DFT results

Ga6AlAs6Sb (space group R3m), neutral Ga interstitial, 42-atom cell; DFT-LDA; calculated HOMO-LUMO energy gap ΔEHL 0.000 eV
As3 Ga5 In1 Sb3 (space group No. 6), Hg_Ga center (site 5 of 5), 1/10 substitution; HSE; calculated HOMO-LUMO energy gap ΔEHL 0.000 eV
Ba1 H1 I1 S1 (space group No. 186), neutral V_H center, simulation box of 32 atoms; PBE0; calculated HOMO-LUMO energy gap ΔEHL 2.798 eV; total magnetization of the cell 1 μB
Ca3 O1 Si1 (space group No. 221), neutral Si_i center, simulation box of 40 atoms; r²SCAN; calculated HOMO-LUMO energy gap ΔEHL 0.000 eV
cadmium zinc oxide (CdZn4O5) (space group No. 44), As_O center (next to 2 Cd and 2 Zn), 1/15 substitution; DFT-LDA; calculated HOMO-LUMO energy gap ΔEHL 0.000 eV
Al2 As1 In3 Sb4 (space group No. 44), neutral Sb_In center (site 3 of 3), simulation box of 30 atoms; DD-RSH-CAM; calculated HOMO-LUMO energy gap ΔEHL 0.222 eV
Pd1 Pt1 Se2 Te2 (space group No. 7), neutral V_Pt center, simulation box of 24 atoms; HSE; calculated HOMO-LUMO energy gap ΔEHL 0.000 eV
Ge2 Si7 Sn5 (space group No. 8), neutral V_Si center (site 1 of 7), simulation box of 42 atoms; HSE (remark: doubtful: the moment doesn't fit the electron count, so bands are partly filled on this k-mesh); calculated HOMO-LUMO energy gap ΔEHL 0.000 eV; total magnetization of the cell 1 μB; highest spin magnetic moment among all atomic sites 0.122 μB
lanthanum yttrium sulfide (La5Y3S8) (space group No. 166); HSE; calculated HOMO-LUMO energy gap ΔEHL 0.000 eV
potassium silver osmium chloride (KAgOsCl6) (space group No. 149), I_Cl center, 1/18 substitution; HSE; calculated HOMO-LUMO energy gap ΔEHL 1.393 eV; total magnetization of the cell 6 μB; highest spin magnetic moment among all atomic sites 1.379 μB
Cl5 Cs2 Mo1 O1 (space group No. 107), N_O center, 1/4 substitution; HSE; calculated HOMO-LUMO energy gap ΔEHL 1.734 eV; total magnetization of the cell 3 μB; highest spin magnetic moment among all atomic sites 0.499 μB
TaTe4 (space group C2/c), Cd substituting for Ta, 1 in 6; HSE; calculated HOMO-LUMO energy gap ΔEHL 0.000 eV
Al4 As1 In2 N5 (space group No. 156), neutral Al_i center, simulation box of 48 atoms; AM05; calculated HOMO-LUMO energy gap ΔEHL 0.000 eV
indium gallium telluride (In7GaTe8) (space group No. 5); HSE; calculated HOMO-LUMO energy gap ΔEHL 0.000 eV
silicon(IV) oxide (SiO2) (space group No. 122), Fe_Si center, Fe doping level: 6.25%; HSE; calculated HOMO-LUMO energy gap ΔEHL 2.359 eV; total magnetization of the cell 4 μB; highest spin magnetic moment among all atomic sites 3.222 μB
InGaPSb (space group P3m1); AM05; calculated HOMO-LUMO energy gap ΔEHL 0.000 eV
SrSi2-type barium silicide, Na_Si center, 1/16 substitution; GGA-PBEsol; calculated HOMO-LUMO energy gap ΔEHL 0.000 eV
Rb-K-Sn-Bi compound RbKSn2Bi2 (space group No. 156), neutral V_Bi center (site 1 of 2), simulation box of 24 atoms; BLYP; calculated HOMO-LUMO energy gap ΔEHL 0.000 eV
BaB2VO6 (space group R-3), Si substituting for B, 1 in 8; HSE; calculated HOMO-LUMO energy gap ΔEHL 1.512 eV; total magnetization of the cell 5 μB; highest spin magnetic moment among all atomic sites 1.850 μB
lanthanum yttrium antimonide (La5Y3Sb8) (space group No. 166), neutral La_Y center, simulation box of 32 atoms; HSE; calculated HOMO-LUMO energy gap ΔEHL 0.000 eV
diarsenic pentasulfide (As2S5) (space group No. 43), Cl_S center (next to 2 As), 1/30 substitution; r²SCAN; calculated HOMO-LUMO energy gap ΔEHL 1.131 eV
tin silicide (Sn3Si5) (space group No. 115), neutral V_Si center (next to 4 Si), simulation box of 32 atoms; GGA-PBEsol; calculated HOMO-LUMO energy gap ΔEHL 0.000 eV
scheelite lutetium vanadate, Ca_Lu center, 1/4 substitution; DD-r²SCANH; calculated HOMO-LUMO energy gap ΔEHL 0.000 eV; total magnetization of the cell 1 μB; highest spin magnetic moment among all atomic sites 0.160 μB
akimotoite (magnesium metasilicate) (space group No. 148), Cd_Si center, 1/8 substitution; LC-ωPBE; calculated HOMO-LUMO energy gap ΔEHL 6.488 eV; total magnetization of the cell 2 μB; highest spin magnetic moment among all atomic sites 0.356 μB